Calculated properties

zinc-blende ZnS (space group F-43m), In migration by the vacancy mechanism, path: the lowest for long-range travel, on Zn's site, paired with a vacancy of Zn, charge -1 | HSE06 (remark: a rival form or path lies close; not checked against measurements) | migration volume (positive if pressure raises the barrier) 3.3 Å³ | slope of the migration barrier with tensile biaxial strain in the (001) plane (minimum over orientations) -43 meV/% | slope of the migration barrier with tensile biaxial strain in the (001) plane (maximum over orientations) 47 meV/% | slope of the migration barrier with tensile strain under uniaxial stress along [110] (minimum over orientations) -24 meV/% | slope of the migration barrier with tensile strain under uniaxial stress along [110] (maximum over orientations) 44 meV/%
α-CaF2, migration of the gallium interstitial, path: the lowest for long-range travel, charge +1 | HSE06 (remark: a rival form or path lies close; not checked against measurements) | migration volume (positive if pressure raises the barrier) 11.8 Å³ | slope of the migration barrier with tensile biaxial strain in the (001) plane (minimum over orientations) -121 meV/% | slope of the migration barrier with tensile biaxial strain in the (001) plane (maximum over orientations) -61 meV/% | slope of the migration barrier with tensile strain under uniaxial stress along [110] (minimum over orientations) -69 meV/% | slope of the migration barrier with tensile strain under uniaxial stress along [110] (maximum over orientations) 28 meV/%
quartz-type GeO2, migration of the gold interstitial, path: the lowest for long-range travel along one line, charge +1 | HSE06 (remark: a rival form or path lies close; not checked against measurements) | migration volume (positive if pressure raises the barrier) 4.0 Å³ | slope of the migration barrier with tensile biaxial strain in the (001) plane -21 meV/% | slope of the migration barrier with tensile strain under uniaxial stress along [100] (minimum over orientations) -47 meV/% | slope of the migration barrier with tensile strain under uniaxial stress along [100] (maximum over orientations) 24 meV/%